Calculated properties

r2SCAN on HSE06 geometries predicts that the H_i-Li_Mg associate in MgO (magnesium monoxide) [Fm-3m] (charge -1, spin 1/2, about C3v symmetry, nucleus: O with 1 H at 1.90 Å and 5 Mg at 1.98 to 2.14 Å, 1.9 Å from the atom with the most spin, mean of 3 alike) (remark: this charge is never the stable one) has a quadrupole coupling eQVzz/h of ¹⁷O of 0.60 MHz and a net spin on the atom (in its Voronoi cell) of 0.131 electrons.
HSE06 on r2SCAN geometries predicts that an O atom (bonded to 2 Ga and 1 Zn; 2.99 Å from the defect) at an O vacancy holding one H (charge -1; as H on metal; the missing O was bonded to 3 Ga; nearest metals Ga at 1.9 Å, Ga at 2.0 Å, Ga at 2.5 Å, Ga at 2.9 Å and Zn at 3.0 Å) in gallium zinc oxide (amorphous, 5 Ga per 1 Zn) (remark: such values missed their lab check; a learned potential made the glass; metals trap two of the electrons; includes a lasting rearrangement of the glass; the sign means little, as η is near 1) has a quadrupole coupling C_Q of ¹⁷O of 4.77 MHz.
r2SCAN predicts that C on Ga's site with added H near the interface of Si3N4 on the polar faces of GaN (d = 3.7 Å into GaN, interface 1: Ga-polar GaN(0001)/Si3N4) (remark: one site in one model; the passivant doesn't stay bonded at the defect; this method missed its lab check) has a N-H bond length (charge state +2) of 1.020 Å, a harmonic N-H stretch wavenumber (charge state +2) of 3443 cm-1, an anharmonic N-H stretch wavenumber (charge state +2) of 3294 cm-1, a harmonic N-D stretch wavenumber (charge state +2) of 2516 cm-1 and an anharmonic N-D stretch wavenumber (charge state +2) of 2436 cm-1.
r2SCAN+rVV10 predicts that the band of the symmetric C-H stretch of CH3 bonded to Si (3 modes per cell) at the reacting site after the step SiMe3Cl → SiMe3* + Cl* on bare TiN(100) surface (cell covering 1.2 square nanometres) (remark: such values missed their lab check in r2SCAN+rVV10; the product may have lower forms) has a harmonic wavenumber (intensity-weighted mean) of 2969 cm-1, an anharmonic wavenumber (Morse estimate) of 2840 cm-1 and a harmonic wavenumber with D in place of H of 2140 cm-1.
RPBE//r2SCAN+rVV10 gives the reaction Sn(Me2amd)2* + H(Me2amd)(g) → Sn(Me2amd)3* + H* (on O) (Me2amd = N,N'-dimethylacetamidinate) at a top Sn atom (originally bonded to 5 O) on bare r-SnO2(110) (r = rutile) (simulation cell with a 1.29 nm² cross-section parallel to the surface) (remark: not checked against measurements; a state may be metastable; sensitive to the slab's thickness) a reaction energy of the ligand's uptake of 0.15 eV.
optB88-vdW on rev-vdW-DF2 geometries gives an ordered monolayer of the amine C4H11N (R-NH2 → RNH2*, R = butyl) on clean tantalum (110) surface (remark: this kind of calculation missed its lab check) a packing density with the lowest energy per molecule (out of 3.72, 4.35 and 5.21) of 3.72 molecules/nm².
G0W0@ωB97X-D3(BJ)//ωB97X-D3(BJ) gives gaseous MoClBr3 (name: tribromochloromolybdenum) (remark: not checked against measurements) a binding energy of occupied level 7 (counted from the highest, with levels of like energy grouped) of 12.6 eV, a binding energy of occupied level 8 (counted from the highest, with levels of like energy grouped) of 13.0 eV, a binding energy of occupied level 9 (counted from the highest, with levels of like energy grouped) of 13.0 eV, a binding energy of occupied level 10 (counted from the highest, with levels of like energy grouped) of 13.4 eV, a binding energy of occupied level 11 (counted from the highest, with levels of like energy grouped) of 13.8 eV and a binding energy of occupied level 12 (counted from the highest, with levels of like energy grouped) of 24.4 eV.
r2SCAN+rVV10//rev-vdW-DF2 gives the reaction TiF2* → TiF* + F* on Al-terminated γ-TiAl(110) precovered with 17.5 Al per nm² (1.37 nm² of surface per periodic cell) (remark: the same calculation in rev-vdW-DF2 missed its lab check on clean surfaces' barriers; the slab's lower magnetic state isn't used) an activation barrier from the adsorbed reactant of 0.65 eV, a reverse activation barrier from the separately adsorbed products of 0.54 eV and an energy of the transition state less that on the clean surface, both relative to the gas of -0.24 eV.
r2SCAN ΔSCF on r2SCAN+rVV10 geometries predicts that a W atom (bonded to 6 Cl, and to O of the surface) of intact adsorbed WCl6 on hydroxylated monoclinic HfO2(-111), with 2.3 terminal OH and 2.3 bridging OH per nm² (coverage 0.76 per nm²) (remark: not checked against measurements; at best metastable, as a reacted form is lower; a bond of the surface opens; less sure for a transition metal in a compound) has an initial-state part of the W 4f7/2 shift (relative to W bonded to 6 Cl in gaseous WCl6) of -0.71 eV.
r2SCAN+rVV10 gives the etch step *OH + *OH → *O + H2O(g) (H2O forming from OH and a neighbouring OH; once the site has reacted with 2 HBr) on bare (0001) surface of hexagonal La2O3 (computational cell spanning 1.20 nm² in the surface plane) (remark: not checked against measurements; includes a rearrangement after desorption; the product is barely a minimum) a desorption energy of the gaseous product of 0.49 eV.
r2SCAN gives a Zn atom (neighbours O at 1.87, 1.88 and 1.88 Å; nearest metal Zn at 2.99 Å; 2.47 Å from the defect) at an O vacancy (charge +2; the missing O was bonded to 4 Zn; nearest metals Zn at 1.9 Å, Zn at 2.0 Å, Zn at 2.2 Å, Zn at 2.5 Å and Zn at 3.4 Å) in amorphous InGaZnO_x (In/Ga/Zn molar ratio 1/1/4) (remark: not checked against measurements; a learned potential made the glass; includes a lasting rearrangement of the glass; without the cell's charged background, about 0.2 eV higher per unit of positive charge; with the core hole its sign may differ) an initial-state Zn 1s binding-energy shift (relative to its element's mean in the defect-free film) of 0.93 eV and an initial-state Zn 1s binding-energy shift (relative to the same atom without the defect) of 1.08 eV.
rev-vdW-DF2 predicts that the band of the symmetric C-H stretch of CH2 bonded to C and Zn (one mode per cell) at the reacting site after the step O-H* + ZnEt2 → O-ZnEt* + C2H6 on a-InGaZnO4 surface at a coverage of 6.9 OH/nm² (cell covering 1.2 square nanometres) (remark: not checked against measurements; one small patch, and a learned potential made the glass; the product may have lower forms) has an infrared intensity (per cell, field normal to the surface) of 6.6 km/mol.